Relaxed structures from a DFT study of the etch step (*Ge)2(*GeH)Ge(SH) + H2O(g) + H2O(g) → (*Ge)(*GeH)Ge(OH)(SH) + *GeH + H2O(g) (H2O breaking the Ge-Ge back bond, with a second H2O as the proton's relay) on Ge(100)-(2×1), with one SH and one H on each dimer, and every SH on the same side of the row

They can include metastable forms and reference structures, such as a clean host or a free molecule. Learned potentials proposed many of the starting structures, and made any amorphous part.

A slab (Ge56H28O2S4), relaxed in r2SCAN+rVV10 with the first 32 atoms held:
90
Lattice="11.3135 0 0 0 11.3135 0 0 0 27.5" pbc="T T F"
H 3.677 0.849 6.008
H 9.332 0.846 6.002
H 4.809 1.98 6.006
H 10.468 1.982 6.001
H 0.847 3.673 6.001
H 6.505 3.678 6.008
H 1.982 4.81 6.002
H 7.637 4.81 6.006
H 3.674 6.501 6
H 9.333 6.506 6.008
H 4.812 7.637 6.001
H 10.465 7.64 6.005
H 0.85 9.334 6.009
H 6.503 9.33 6.001
H 1.98 10.467 6.006
H 7.641 10.466 6
Ge 2.828 0 6.938
Ge 8.485 0 6.938
Ge 0 2.828 6.938
Ge 5.657 2.828 6.938
Ge 2.828 5.657 6.938
Ge 8.485 5.657 6.938
Ge 0 8.485 6.938
Ge 5.657 8.485 6.938
Ge 1.414 1.414 8.353
Ge 7.071 1.414 8.353
Ge 4.243 4.243 8.353
Ge 9.899 4.243 8.353
Ge 1.414 7.071 8.353
Ge 7.071 7.071 8.353
Ge 4.243 9.899 8.353
Ge 9.899 9.899 8.353
Ge 11.292 0.017 9.759
Ge 8.506 2.805 9.759
Ge 2.805 2.855 9.759
Ge 0.022 5.637 9.759
Ge 5.63 5.678 9.757
Ge 2.847 8.463 9.759
Ge 8.469 8.507 9.76
Ge 5.679 11.295 9.759
Ge 4.245 1.424 11.084
Ge 7.062 4.24 11.081
Ge 9.911 7.078 11.093
Ge 1.411 9.894 11.092
Ge 7.079 9.904 11.249
Ge 9.899 1.408 11.25
Ge 1.413 4.247 11.257
Ge 4.232 7.062 11.252
Ge 2.83 0.007 12.436
Ge 8.489 5.649 12.431
Ge 5.658 2.829 12.465
Ge 0.028 8.464 12.481
Ge 8.489 0.002 12.722
Ge 11.307 2.827 12.704
Ge 2.819 5.657 12.731
Ge 5.649 8.492 12.685
Ge 1.499 1.348 13.993
Ge 6.995 1.493 14.021
Ge 4.309 4.165 14.022
Ge 9.809 4.314 13.99
Ge 7.147 7.002 13.965
Ge 9.992 9.821 14.011
Ge 4.165 9.978 13.974
Ge 1.351 7.132 14.072
Ge 6.2 5.139 15.239
Ge 9.03 7.928 15.235
Ge 5.141 0.496 15.257
Ge 3.382 2.271 15.278
Ge 7.965 3.352 15.281
Ge 10.78 6.143 15.27
Ge 2.339 9.017 15.271
Ge 0.559 10.787 15.258
H 5.49 0.119 16.705
H 8.334 3.013 16.732
H 11.012 5.716 16.722
H 2.815 8.745 16.703
O 2.36 5.851 16.919
H 5.745 7.133 17.026
H 3.28 5.981 17.196
S 11.24 0.053 17.341
H 2.419 3.868 17.268
S 8.533 8.578 17.345
S 2.978 2.642 17.449
S 5.701 5.828 17.353
H 1.839 6.539 17.367
H 0.941 0.935 17.505
H 8.037 7.377 17.708
O 0.546 8.008 17.857
H 10.895 7.951 17.933
H 0.72 8.949 18.002

A slab (Ge56H28O2S4), relaxed in r2SCAN+rVV10 with the first 32 atoms held:
90
Lattice="11.3135 0 0 0 11.3135 0 0 0 27.5" pbc="T T F"
H 3.677 0.849 6.008
H 9.332 0.846 6.002
H 4.809 1.98 6.006
H 10.468 1.982 6.001
H 0.847 3.673 6.001
H 6.505 3.678 6.008
H 1.982 4.81 6.002
H 7.637 4.81 6.006
H 3.674 6.501 6
H 9.333 6.506 6.008
H 4.812 7.637 6.001
H 10.465 7.64 6.005
H 0.85 9.334 6.009
H 6.503 9.33 6.001
H 1.98 10.467 6.006
H 7.641 10.466 6
Ge 2.828 0 6.938
Ge 8.485 0 6.938
Ge 0 2.828 6.938
Ge 5.657 2.828 6.938
Ge 2.828 5.657 6.938
Ge 8.485 5.657 6.938
Ge 0 8.485 6.938
Ge 5.657 8.485 6.938
Ge 1.414 1.414 8.353
Ge 7.071 1.414 8.353
Ge 4.243 4.243 8.353
Ge 9.899 4.243 8.353
Ge 1.414 7.071 8.353
Ge 7.071 7.071 8.353
Ge 4.243 9.899 8.353
Ge 9.899 9.899 8.353
Ge 11.294 0.015 9.759
Ge 8.505 2.807 9.76
Ge 2.807 2.855 9.758
Ge 0.021 5.637 9.76
Ge 5.629 5.679 9.758
Ge 2.849 8.464 9.762
Ge 8.467 8.506 9.759
Ge 5.679 11.291 9.758
Ge 4.244 1.419 11.08
Ge 7.062 4.242 11.083
Ge 9.901 7.073 11.093
Ge 1.411 9.894 11.097
Ge 9.903 1.408 11.247
Ge 1.421 4.253 11.255
Ge 4.238 7.069 11.257
Ge 7.072 9.894 11.25
Ge 2.833 0.006 12.443
Ge 8.472 5.659 12.443
Ge 5.658 2.824 12.456
Ge 0.024 8.456 12.474
Ge 0 2.832 12.693
Ge 2.825 5.666 12.733
Ge 5.656 8.482 12.71
Ge 8.484 11.312 12.707
Ge 1.49 1.346 13.995
Ge 6.994 1.483 14.008
Ge 4.317 4.163 14.011
Ge 9.817 4.317 13.971
Ge 7.132 6.981 14.017
Ge 9.968 9.803 13.993
Ge 4.168 9.983 13.989
Ge 1.346 7.134 14.075
Ge 0.546 10.765 15.227
Ge 5.144 0.506 15.269
Ge 3.371 2.28 15.263
Ge 7.983 3.34 15.25
Ge 6.197 5.09 15.284
Ge 10.772 6.143 15.268
Ge 9.014 7.932 15.263
Ge 2.334 9.02 15.277
H 5.499 0.139 16.716
H 8.363 2.978 16.697
H 11.037 5.666 16.7
H 2.747 8.776 16.731
O 2.571 6.066 16.875
H 2.344 5.144 17.079
H 10.202 0.495 17.162
H 4.532 5.977 17.239
S 2.772 2.785 17.378
S 5.777 5.471 17.447
H 1.923 6.612 17.351
S 8.41 8.514 17.358
H 9.353 9.478 17.438
S 0.101 11.276 17.396
H 3.952 3.395 17.638
O 0.495 7.847 17.965
H 10.879 7.609 18.085
H 0.503 8.807 18.077

A slab (Ge56H28O2S4), relaxed in r2SCAN+rVV10 with the first 32 atoms held:
90
Lattice="11.3135 0 0 0 11.3135 0 0 0 27.5" pbc="T T F"
H 3.677 0.849 6.008
H 9.332 0.846 6.002
H 4.809 1.98 6.006
H 10.468 1.982 6.001
H 0.847 3.673 6.001
H 6.505 3.678 6.008
H 1.982 4.81 6.002
H 7.637 4.81 6.006
H 3.674 6.501 6
H 9.333 6.506 6.008
H 4.812 7.637 6.001
H 10.465 7.64 6.005
H 0.85 9.334 6.009
H 6.503 9.33 6.001
H 1.98 10.467 6.006
H 7.641 10.466 6
Ge 2.828 0 6.938
Ge 8.485 0 6.938
Ge 0 2.828 6.938
Ge 5.657 2.828 6.938
Ge 2.828 5.657 6.938
Ge 8.485 5.657 6.938
Ge 0 8.485 6.938
Ge 5.657 8.485 6.938
Ge 1.414 1.414 8.353
Ge 7.071 1.414 8.353
Ge 4.243 4.243 8.353
Ge 9.899 4.243 8.353
Ge 1.414 7.071 8.353
Ge 7.071 7.071 8.353
Ge 4.243 9.899 8.353
Ge 9.899 9.899 8.353
Ge 11.293 0.02 9.757
Ge 8.504 2.81 9.76
Ge 2.808 2.851 9.759
Ge 0.022 5.635 9.759
Ge 5.635 5.679 9.761
Ge 2.85 8.464 9.759
Ge 8.463 8.504 9.759
Ge 5.676 11.293 9.76
Ge 4.243 1.418 11.09
Ge 7.067 4.244 11.093
Ge 9.902 7.072 11.087
Ge 1.415 9.9 11.086
Ge 9.901 1.414 11.246
Ge 7.06 9.887 11.25
Ge 1.426 4.253 11.253
Ge 4.239 7.068 11.255
Ge 5.65 2.834 12.465
Ge 8.488 5.657 12.456
Ge 0.022 8.466 12.452
Ge 2.84 11.303 12.45
Ge 0.007 2.836 12.696
Ge 2.83 5.667 12.73
Ge 5.642 8.482 12.724
Ge 8.477 11.307 12.688
Ge 1.491 1.338 13.981
Ge 7.001 1.478 13.988
Ge 4.32 4.183 14.034
Ge 9.835 4.317 13.998
Ge 7.141 6.992 14.015
Ge 1.352 7.152 14.04
Ge 9.981 9.829 13.965
Ge 4.154 9.968 14.027
Ge 3.371 2.274 15.245
Ge 9.055 7.939 15.219
Ge 0.517 10.799 15.242
Ge 5.146 0.518 15.251
Ge 8.003 3.305 15.251
Ge 6.252 5.077 15.269
Ge 10.81 6.162 15.271
Ge 2.283 9.027 15.291
O 2.716 5.832 16.438
H 5.501 0.203 16.716
H 8.355 2.951 16.703
H 2.37 4.976 16.737
H 11.115 5.815 16.735
O 5.472 8.57 16.671
H 3.606 5.846 16.823
H 2.615 8.708 16.755
H 6.384 8.827 16.912
H 4.897 9.139 17.194
S 11.241 0.237 17.27
H 5.602 6.785 17.278
S 8.618 8.636 17.342
S 2.719 2.679 17.373
S 5.927 5.474 17.47
H 10.656 10.395 17.645
H 3.876 3.284 17.712
H 8.327 7.404 17.806

A slab (Ge56H28O2S4), relaxed in r2SCAN+rVV10 with the first 32 atoms held:
90
Lattice="11.3135 0 0 0 11.3135 0 0 0 27.5" pbc="T T F"
H 3.677 0.849 6.008
H 9.332 0.846 6.002
H 4.809 1.98 6.006
H 10.468 1.982 6.001
H 0.847 3.673 6.001
H 6.505 3.678 6.008
H 1.982 4.81 6.002
H 7.637 4.81 6.006
H 3.674 6.501 6
H 9.333 6.506 6.008
H 4.812 7.637 6.001
H 10.465 7.64 6.005
H 0.85 9.334 6.009
H 6.503 9.33 6.001
H 1.98 10.467 6.006
H 7.641 10.466 6
Ge 2.828 0 6.938
Ge 8.485 0 6.938
Ge 0 2.828 6.938
Ge 5.657 2.828 6.938
Ge 2.828 5.657 6.938
Ge 8.485 5.657 6.938
Ge 0 8.485 6.938
Ge 5.657 8.485 6.938
Ge 1.414 1.414 8.353
Ge 7.071 1.414 8.353
Ge 4.243 4.243 8.353
Ge 9.899 4.243 8.353
Ge 1.414 7.071 8.353
Ge 7.071 7.071 8.353
Ge 4.243 9.899 8.353
Ge 9.899 9.899 8.353
Ge 11.291 0.023 9.762
Ge 8.505 2.811 9.758
Ge 2.806 2.851 9.761
Ge 0.016 5.638 9.757
Ge 5.636 5.679 9.764
Ge 2.852 8.462 9.753
Ge 8.463 8.506 9.763
Ge 5.68 11.288 9.753
Ge 4.249 1.41 11.077
Ge 7.078 4.249 11.094
Ge 9.9 7.072 11.094
Ge 1.422 9.897 11.079
Ge 1.406 4.246 11.249
Ge 9.893 1.42 11.252
Ge 4.24 7.075 11.255
Ge 7.066 9.899 11.254
Ge 5.671 2.812 12.442
Ge 0.019 8.479 12.448
Ge 2.845 11.302 12.44
Ge 8.492 5.66 12.474
Ge 8.476 0.005 12.707
Ge 11.301 2.84 12.709
Ge 2.812 5.668 12.706
Ge 5.648 8.492 12.72
Ge 1.487 1.33 13.958
Ge 6.991 1.489 14.025
Ge 4.306 4.154 13.956
Ge 9.821 4.325 14.038
Ge 7.141 7.004 14.019
Ge 1.334 7.154 14.031
Ge 9.975 9.818 13.969
Ge 4.16 9.981 14.027
Ge 3.346 2.296 15.226
Ge 6.169 5.105 15.224
Ge 0.521 10.8 15.239
Ge 5.128 0.527 15.29
Ge 7.958 3.346 15.288
Ge 10.793 6.183 15.304
Ge 9.028 7.971 15.268
Ge 2.296 9.019 15.291
H 5.475 0.183 16.746
H 8.295 2.999 16.744
H 2.654 8.668 16.744
H 11.155 5.832 16.753
S 0.016 0.34 17.246
S 2.744 3.1 17.237
S 8.622 8.944 17.242
S 5.509 5.761 17.277
H 4.749 4.67 17.515
H 2.356 1.913 17.744
H 10.701 10.543 17.687
H 6.213 9.186 17.922
H 8.344 7.867 18.051
H 5.001 8.272 18.059
O 5.538 8.9 18.555
H 7.213 6.225 19.275
H 6.778 7.672 19.453
O 7.547 7.083 19.558

A slab (Ge56H26OS4), relaxed in r2SCAN+rVV10 with the first 32 atoms held:
87
Lattice="11.3135 0 0 0 11.3135 0 0 0 27.5" pbc="T T F"
H 3.677 0.849 6.008
H 9.332 0.846 6.002
H 4.809 1.98 6.006
H 10.468 1.982 6.001
H 0.847 3.673 6.001
H 6.505 3.678 6.008
H 1.982 4.81 6.002
H 7.637 4.81 6.006
H 3.674 6.501 6
H 9.333 6.506 6.008
H 4.812 7.637 6.001
H 10.465 7.64 6.005
H 0.85 9.334 6.009
H 6.503 9.33 6.001
H 1.98 10.467 6.006
H 7.641 10.466 6
Ge 2.828 0 6.938
Ge 8.485 0 6.938
Ge 0 2.828 6.938
Ge 5.657 2.828 6.938
Ge 2.828 5.657 6.938
Ge 8.485 5.657 6.938
Ge 0 8.485 6.938
Ge 5.657 8.485 6.938
Ge 1.414 1.414 8.353
Ge 7.071 1.414 8.353
Ge 4.243 4.243 8.353
Ge 9.899 4.243 8.353
Ge 1.414 7.071 8.353
Ge 7.071 7.071 8.353
Ge 4.243 9.899 8.353
Ge 9.899 9.899 8.353
Ge 11.307 5.648 9.746
Ge 11.289 0.028 9.76
Ge 2.813 2.845 9.754
Ge 8.502 2.819 9.759
Ge 5.638 5.681 9.765
Ge 2.864 8.46 9.752
Ge 8.463 8.499 9.769
Ge 5.684 11.279 9.768
Ge 4.262 1.419 11.09
Ge 7.084 4.263 11.105
Ge 9.88 7.06 11.118
Ge 1.43 9.899 11.061
Ge 9.888 1.428 11.247
Ge 1.38 4.242 11.194
Ge 4.244 7.068 11.263
Ge 7.063 9.865 11.281
Ge 0.022 8.49 12.424
Ge 2.859 11.29 12.434
Ge 5.671 2.848 12.46
Ge 8.495 5.631 12.53
Ge 2.745 5.668 12.634
Ge 8.461 0.024 12.696
Ge 0.01 2.841 12.689
Ge 5.66 8.439 12.788
Ge 1.511 1.336 13.941
Ge 4.18 4.146 13.882
Ge 10.022 9.888 13.925
Ge 6.975 1.503 14.023
Ge 1.327 7.157 14
Ge 4.173 9.982 14.036
Ge 9.885 4.309 14.061
Ge 7.203 6.972 14.129
H 5.07 5.105 14.69
Ge 3.322 2.306 15.24
Ge 9.103 8.061 15.207
Ge 0.556 10.804 15.217
Ge 5.117 0.548 15.294
Ge 10.815 6.218 15.321
Ge 2.306 9.009 15.267
Ge 8.147 3.171 15.353
Ge 7.008 5.278 15.996
H 5.475 0.205 16.747
H 8.673 2.599 16.675
H 2.636 8.65 16.723
H 11.243 5.897 16.755
S 2.447 2.828 17.231
O 8.334 5.635 17.161
S 8.293 8.824 17.182
S 11.101 0.053 17.252
S 5.175 5.451 17.306
H 8.295 6.54 17.517
H 3.539 3.508 17.643
H 9.474 9.286 17.641
H 0.973 0.51 17.703
H 5.936 5.471 18.416

A slab (Ge56H26OS4), relaxed in r2SCAN+rVV10 with the first 32 atoms held:
87
Lattice="11.3135 0 0 0 11.3135 0 0 0 27.5" pbc="T T F"
H 3.677 0.849 6.008
H 9.332 0.846 6.002
H 4.809 1.98 6.006
H 10.468 1.982 6.001
H 0.847 3.673 6.001
H 6.505 3.678 6.008
H 1.982 4.81 6.002
H 7.637 4.81 6.006
H 3.674 6.501 6
H 9.333 6.506 6.008
H 4.812 7.637 6.001
H 10.465 7.64 6.005
H 0.85 9.334 6.009
H 6.503 9.33 6.001
H 1.98 10.467 6.006
H 7.641 10.466 6
Ge 2.828 0 6.938
Ge 8.485 0 6.938
Ge 0 2.828 6.938
Ge 5.657 2.828 6.938
Ge 2.828 5.657 6.938
Ge 8.485 5.657 6.938
Ge 0 8.485 6.938
Ge 5.657 8.485 6.938
Ge 1.414 1.414 8.353
Ge 7.071 1.414 8.353
Ge 4.243 4.243 8.353
Ge 9.899 4.243 8.353
Ge 1.414 7.071 8.353
Ge 7.071 7.071 8.353
Ge 4.243 9.899 8.353
Ge 9.899 9.899 8.353
Ge 11.307 5.646 9.748
Ge 11.29 0.028 9.76
Ge 2.811 2.845 9.754
Ge 8.504 2.819 9.758
Ge 5.639 5.681 9.764
Ge 2.863 8.463 9.753
Ge 8.463 8.499 9.769
Ge 5.684 11.277 9.765
Ge 4.258 1.413 11.082
Ge 7.086 4.262 11.102
Ge 9.879 7.059 11.118
Ge 1.43 9.903 11.067
Ge 9.892 1.429 11.249
Ge 1.378 4.239 11.199
Ge 4.245 7.068 11.26
Ge 7.065 9.868 11.278
Ge 5.673 2.835 12.442
Ge 0.02 8.49 12.423
Ge 2.852 11.301 12.442
Ge 8.491 5.632 12.532
Ge 2.749 5.666 12.633
Ge 8.466 0.025 12.695
Ge 0.009 2.84 12.703
Ge 5.658 8.445 12.78
Ge 4.19 4.13 13.862
Ge 10.023 9.889 13.928
Ge 1.518 1.348 13.974
Ge 6.972 1.501 14.018
Ge 1.321 7.148 13.995
Ge 4.178 9.989 14.03
Ge 9.879 4.317 14.069
Ge 7.207 6.991 14.124
H 5.11 5.073 14.655
Ge 9.097 8.076 15.222
Ge 0.572 10.787 15.222
Ge 5.122 0.546 15.298
Ge 3.341 2.318 15.264
Ge 8.117 3.19 15.347
Ge 10.806 6.228 15.329
Ge 2.315 8.999 15.252
Ge 6.999 5.318 16.005
H 4.385 5.925 16.578
H 5.492 0.196 16.744
H 8.643 2.606 16.671
H 2.643 8.641 16.711
H 11.254 5.905 16.756
H 10.528 0.865 17.134
O 8.389 5.633 17.111
S 8.301 8.856 17.183
S 2.577 2.898 17.277
S 0.107 11.202 17.386
S 5.322 5.599 17.484
H 9.432 9.534 17.495
H 3.656 3.662 17.564
H 8.322 6.48 17.581

A slab (Ge56H26OS4), relaxed in r2SCAN+rVV10 with the first 32 atoms held:
87
Lattice="11.3135 0 0 0 11.3135 0 0 0 27.5" pbc="T T F"
H 3.677 0.849 6.008
H 9.332 0.846 6.002
H 4.809 1.98 6.006
H 10.468 1.982 6.001
H 0.847 3.673 6.001
H 6.505 3.678 6.008
H 1.982 4.81 6.002
H 7.637 4.81 6.006
H 3.674 6.501 6
H 9.333 6.506 6.008
H 4.812 7.637 6.001
H 10.465 7.64 6.005
H 0.85 9.334 6.009
H 6.503 9.33 6.001
H 1.98 10.467 6.006
H 7.641 10.466 6
Ge 2.828 0 6.938
Ge 8.485 0 6.938
Ge 0 2.828 6.938
Ge 5.657 2.828 6.938
Ge 2.828 5.657 6.938
Ge 8.485 5.657 6.938
Ge 0 8.485 6.938
Ge 5.657 8.485 6.938
Ge 1.414 1.414 8.353
Ge 7.071 1.414 8.353
Ge 4.243 4.243 8.353
Ge 9.899 4.243 8.353
Ge 1.414 7.071 8.353
Ge 7.071 7.071 8.353
Ge 4.243 9.899 8.353
Ge 9.899 9.899 8.353
Ge 11.29 0.029 9.759
Ge 2.81 2.846 9.752
Ge 8.506 2.822 9.76
Ge 5.64 5.683 9.767
Ge 11.298 5.651 9.75
Ge 2.867 8.463 9.753
Ge 8.462 8.496 9.77
Ge 5.688 11.269 9.764
Ge 4.263 1.41 11.069
Ge 7.092 4.271 11.106
Ge 9.871 7.063 11.132
Ge 1.436 9.906 11.061
Ge 9.89 1.427 11.249
Ge 1.372 4.243 11.192
Ge 4.247 7.069 11.268
Ge 7.061 9.852 11.286
Ge 5.674 2.835 12.422
Ge 0.028 8.496 12.419
Ge 2.866 11.299 12.431
Ge 8.479 5.644 12.565
Ge 2.743 5.666 12.625
Ge 8.463 0.012 12.688
Ge 0.012 2.841 12.694
Ge 5.655 8.435 12.814
Ge 4.202 4.144 13.835
Ge 1.529 1.35 13.942
Ge 10.028 9.884 13.921
Ge 6.966 1.49 13.994
Ge 1.339 7.171 13.995
Ge 4.165 9.992 14.044
Ge 9.88 4.307 14.068
Ge 7.199 6.976 14.209
H 5.131 5.116 14.574
Ge 3.338 2.35 15.236
Ge 9.133 8.061 15.243
Ge 0.543 10.843 15.22
Ge 5.11 0.565 15.288
Ge 8.126 3.157 15.327
Ge 10.846 6.207 15.324
Ge 2.288 9.033 15.276
Ge 6.911 5.206 16.025
H 8.648 2.572 16.648
H 5.494 0.221 16.734
H 2.629 8.654 16.726
H 11.292 5.896 16.754
O 5.313 5.123 16.883
S 11.26 0.334 17.227
S 2.621 3.051 17.226
S 8.466 9.006 17.216
H 10.084 10.985 17.24
H 3.643 3.935 17.298
H 5.537 5.225 17.818
S 8.253 5.485 17.826
H 9.606 8.73 17.876
H 8.006 6.809 17.974

A slab (Ge56H26OS4), relaxed in r2SCAN+rVV10 with the first 32 atoms held:
87
Lattice="11.3135 0 0 0 11.3135 0 0 0 27.5" pbc="T T F"
H 3.677 0.849 6.008
H 9.332 0.846 6.002
H 4.809 1.98 6.006
H 10.468 1.982 6.001
H 0.847 3.673 6.001
H 6.505 3.678 6.008
H 1.982 4.81 6.002
H 7.637 4.81 6.006
H 3.674 6.502 6
H 9.333 6.506 6.008
H 4.812 7.638 6.001
H 10.465 7.64 6.005
H 0.85 9.334 6.009
H 6.503 9.33 6.001
H 1.98 10.467 6.006
H 7.641 10.466 6
Ge 2.828 0 6.938
Ge 8.485 0 6.938
Ge 0 2.828 6.938
Ge 5.657 2.828 6.938
Ge 2.828 5.657 6.938
Ge 8.485 5.657 6.938
Ge 0 8.485 6.938
Ge 5.657 8.485 6.938
Ge 1.414 1.414 8.353
Ge 7.071 1.414 8.353
Ge 4.243 4.243 8.353
Ge 9.899 4.243 8.353
Ge 1.414 7.071 8.353
Ge 7.071 7.071 8.353
Ge 4.243 9.899 8.353
Ge 9.899 9.899 8.353
Ge 11.3 5.649 9.749
Ge 11.29 0.03 9.76
Ge 2.81 2.845 9.751
Ge 8.506 2.821 9.759
Ge 5.64 5.683 9.768
Ge 2.867 8.464 9.752
Ge 8.461 8.497 9.769
Ge 5.686 11.27 9.766
Ge 4.261 1.412 11.073
Ge 7.091 4.266 11.105
Ge 9.871 7.061 11.125
Ge 1.436 9.908 11.06
Ge 1.373 4.239 11.192
Ge 9.889 1.43 11.25
Ge 4.244 7.069 11.266
Ge 7.063 9.856 11.285
Ge 5.675 2.834 12.428
Ge 0.028 8.494 12.41
Ge 2.859 11.304 12.438
Ge 8.485 5.636 12.555
Ge 2.742 5.663 12.623
Ge 8.464 0.017 12.69
Ge 0.011 2.842 12.7
Ge 5.656 8.436 12.805
Ge 4.202 4.145 13.838
Ge 10.035 9.89 13.911
Ge 1.528 1.358 13.963
Ge 6.968 1.492 14.003
Ge 1.324 7.158 13.985
Ge 4.178 9.998 14.037
Ge 9.889 4.323 14.074
Ge 7.207 6.978 14.181
H 5.123 5.118 14.583
Ge 3.345 2.353 15.249
Ge 9.1 8.099 15.23
Ge 0.582 10.8 15.209
Ge 5.113 0.565 15.301
Ge 8.125 3.175 15.323
Ge 10.823 6.238 15.339
Ge 2.314 9.003 15.25
Ge 6.93 5.24 16.027
H 8.654 2.578 16.643
H 5.492 0.217 16.746
H 2.632 8.645 16.71
H 11.309 5.906 16.751
O 5.339 5.144 16.891
H 10.656 0.999 17.112
S 8.269 9.084 17.084
S 2.62 3.075 17.229
H 3.575 4.033 17.253
H 9.408 9.759 17.378
S 0.151 11.267 17.373
H 5.561 5.245 17.827
S 8.301 5.529 17.803
H 8.191 6.878 17.911

A slab (Ge56H26OS4), relaxed in r2SCAN+rVV10 with the first 32 atoms held:
87
Lattice="11.3135 0 0 0 11.3135 0 0 0 27.5" pbc="T T F"
H 3.677 0.849 6.008
H 9.332 0.846 6.002
H 4.809 1.98 6.006
H 10.468 1.982 6.001
H 0.847 3.673 6.001
H 6.505 3.678 6.008
H 1.982 4.81 6.002
H 7.637 4.81 6.006
H 3.674 6.501 6
H 9.333 6.506 6.008
H 4.812 7.637 6.001
H 10.465 7.64 6.005
H 0.85 9.334 6.009
H 6.503 9.33 6.001
H 1.98 10.467 6.006
H 7.641 10.466 6
Ge 2.828 0 6.938
Ge 8.485 0 6.938
Ge 0 2.828 6.938
Ge 5.657 2.828 6.938
Ge 2.828 5.657 6.938
Ge 8.485 5.657 6.938
Ge 0 8.485 6.938
Ge 5.657 8.485 6.938
Ge 1.414 1.414 8.353
Ge 7.071 1.414 8.353
Ge 4.243 4.243 8.353
Ge 9.899 4.243 8.353
Ge 1.414 7.071 8.353
Ge 7.071 7.071 8.353
Ge 4.243 9.899 8.353
Ge 9.899 9.899 8.353
Ge 11.298 5.65 9.748
Ge 11.291 0.029 9.76
Ge 2.811 2.845 9.75
Ge 8.506 2.821 9.76
Ge 5.639 5.683 9.768
Ge 2.866 8.465 9.754
Ge 8.462 8.496 9.768
Ge 5.688 11.267 9.764
Ge 4.261 1.407 11.069
Ge 7.089 4.265 11.106
Ge 9.87 7.061 11.127
Ge 1.436 9.908 11.065
Ge 1.372 4.241 11.187
Ge 9.892 1.429 11.25
Ge 4.242 7.069 11.269
Ge 7.064 9.853 11.286
Ge 5.669 2.829 12.424
Ge 0.027 8.492 12.415
Ge 2.861 11.307 12.442
Ge 8.481 5.637 12.555
Ge 2.737 5.662 12.624
Ge 8.466 0.015 12.688
Ge 0.017 2.845 12.696
Ge 5.658 8.433 12.809
Ge 4.213 4.158 13.837
Ge 10.033 9.888 13.916
Ge 1.546 1.379 13.968
Ge 6.976 1.495 13.996
Ge 1.326 7.161 13.994
Ge 4.184 10.003 14.04
Ge 9.896 4.326 14.066
Ge 7.204 6.969 14.191
H 5.167 5.165 14.487
Ge 9.097 8.094 15.238
Ge 0.588 10.812 15.198
Ge 5.127 0.57 15.299
Ge 3.373 2.371 15.265
Ge 8.139 3.177 15.313
Ge 10.823 6.236 15.343
Ge 2.319 9.01 15.256
Ge 6.913 5.215 16.028
H 8.671 2.572 16.629
H 5.503 0.222 16.745
H 2.63 8.659 16.719
O 5.284 5.02 16.769
H 11.293 5.897 16.759
H 10.527 0.928 17.084
S 8.265 9.071 17.096
S 2.71 3.091 17.271
H 9.413 9.713 17.42
S 0.119 11.285 17.367
H 1.876 2.044 17.459
H 5.404 5.022 17.728
S 8.224 5.516 17.84
H 8.099 6.862 17.94
